| Crystal | Symmetry | Method | Compression modulus [GPa] |
|---|---|---|---|
| MgCd2Y4Ag | I4mm, #107 | PET-MAD-S 1.6 (machine-learned potential) | 55 |
| Na3Li2SbO5 | Cm, #8 | MACE-MPA-0 (machine-learned potential) | 63 |
| HfZrAuAg | P4mm, #99 | PET-OMAD-S (machine-learned potential) | 128 |
| Sn2HgO2Cl2 | C2/m, #12 | r2SCAN | 22 |
| CaCd2TeO6 | R3 | SevenNet-0 (machine-learned potential) | 110 |
| W2S5O | I4/mmm, #139 | vdW-DF-C09 | 119 |
| FePtNi6 | P-6m2, #187 | PET-OMat-S (machine-learned potential) | 188 |
| ZrTa2Fe3 | P4/mmm, #123 | SevenNet-l3i5 (machine-learned potential) | 178 |
| Zr3Ti3Sn2 | Pm, #6 | PET-OMAD-S (machine-learned potential) | 106 |
| Co5Te6 | R-3, #148 | PET-OMat-S (machine-learned potential) | 86 |
| HgZn2SSe2 | Imm2, #44 | PBEsol | 64 |
| ScIn2N3 | P-3m1 | MACE-MPA-0 (machine-learned potential) | 163 |